Zr3HfO8 (Amm2); MACE-MPA-0+D3(BJ) (machine-learned potential); cell volume per atom 11.4 Å^3/atom
In2GaAlO6 (P-6m2); MACE-MPA-0+D3(BJ) (machine-learned potential); C44 102.5 GPa; Voigt-Reuss-Hill Poisson ratio ν_VRH 0.305; polycrystalline longitudinal sound velocity 6.762 km/s; S-wave velocity of the polycrystalline material 3.582 km/s; Debye temperature derived from elastic moduli 529.3 K
Ge3C (P3m1, no. 156); GGA-PBE; computed Eg 0.00 eV
SnSe2 (I-42d, no. 122); GGA-PBE; Hill-averaged shear modulus GH 6.08 GPa; Young's modulus (Voigt–Reuss–Hill average) 15.15 GPa; C11 17.96 GPa; C12 0.22 GPa; C13 10.94 GPa
La2Se2HI (Pmm2, no. 25), +2% (100) biaxial strain; LDA; computed Eg 0.20 eV
KSrAl7Ge (P4mm); GGA-PBEsol (remark: doubtful); D(E) averaged from about 0.2 eV below to about 0.2 eV above EF 0.302 states/eV per atom
ScZnAlO4 (R3m, no. 160), -2% (0001) biaxial strain; rigid-ion Morse (force field); frequency of the lowest Γ-point optical mode (negative values denote imaginary frequencies) 123.5 cm-1
VMoSTe3 (P3m1); rVV10; cell volume per atom 24.4 Å^3/atom
CoNiO2 (P2/m); LDA; net spin moment 0.00 μB/atom
Ru3IrO8 (C2/m, no. 12), -0.75% (001) biaxial strain; GGA-PBEsol; D(E) averaged from about 0.4 eV below to about 0.4 eV above EF 0.553 states/eV per atom; total energy per atom referenced to zero strain 1.124 meV/atom; mean in-plane stress σ∥ (positive = tensile) -2.171 GPa
Cu2MnBr6, freestanding sheet, biaxial in-plane strain ε = +1.5%; GGA-PBE; nearest-neighbor distance averaged over all atoms 2.377 Å; thickness d from the bottommost to the topmost atom 2.970 Å; min. Br–1NN distance 2.359 Å; maximum distance from Br to its first-shell neighbors 2.520 Å
ScLuAl2S6 (P21/c, no. 14); SevenNet-0 (machine-learned potential) (remark: without LO-TO splitting); highest Γ-point phonon frequency 407 cm-1
BaSrTi2O6 (P4/mmm), +1.5% biaxial strain in the (001) plane; GGA-PBEsol; cell volume per atom 12.5 Å^3/atom
CrBr3 (R-3); vdW-DF-C09; net spin moment 0.75 μB/atom; vs lab value: saturation moment per atom 0.75 μB (BiI3 type, saturation magnetization, easy axis c)
Ga4InN5 (Immm, no. 71); PET-OMat-S (machine-learned potential); Hill-averaged shear modulus GH 106.4 GPa; Young's modulus (Voigt–Reuss–Hill average) 267.9 GPa; Voigt-Reuss-Hill Poisson ratio ν_VRH 0.259; polycrystalline longitudinal sound velocity 6.673 km/s; S-wave velocity of the polycrystalline material 3.806 km/s; Debye temperature derived from elastic moduli 575.4 K
Ti3PtSi4 (Pm), +1% biaxial strain in the (001) plane; revTPSS; D(E) averaged from about 0.2 eV below to about 0.2 eV above EF 0.635 states/eV per atom
CdGeO2Br2 (Pmm2, no. 25); PBE+D3(BJ) (remark: doubtful); D(E) averaged from about 0.2 eV below to about 0.2 eV above EF 0.045 states/eV per atom
Ge2Si2C (R3m); MACE-MPA-0 (machine-learned potential); cell volume per atom 17.3 Å^3/atom
HgZnSeTe (R3m, no. 160); PET-MAD-S 1.6+D3(BJ) (machine-learned potential); C44 16.45 GPa; Voigt-Reuss-Hill Poisson ratio ν_VRH 0.339; polycrystalline longitudinal sound velocity 3.200 km/s; S-wave velocity of the polycrystalline material 1.581 km/s; Debye temperature derived from elastic moduli 173.2 K
WN2 (P-6m2), -1% uniaxial strain along [1-100]; GGA-PBEsol; average transverse strain 0.212 %
GeSi5C6 (P3m1, no. 156), in the SnSi5C6 lattice; GGA-PBEsol; nearest-neighbor distance averaged over all atoms 1.929 Å; ⟨dNN⟩ (Ge site, 4-fold coordination) 1.980 Å
MnFe2CoPt8 (Pmm2); MACE-MPA-0 (machine-learned potential) (remark: without LO-TO splitting); highest Γ-point phonon frequency 202 cm-1
Mg2CdZn2O5 (R3m, no. 160), ε_biax = +2.25% in the (10-10) plane, all other strains zero; GGA-PBE; hole conductivity effective mass (directional harmonic mean) 0.583 m_0; total energy per atom referenced to zero strain 10.08 meV/atom; mean in-plane stress σ∥ (positive = tensile) 5.480 GPa
Tl2PbSnICl5 (Pmmm, no. 47), in the Cs2PbSnICl5 lattice; GGA-PBE; nearest-neighbor distance averaged over all atoms 3.062 Å; ⟨dNN⟩ (Tl site, 12-fold coordination) 4.131 Å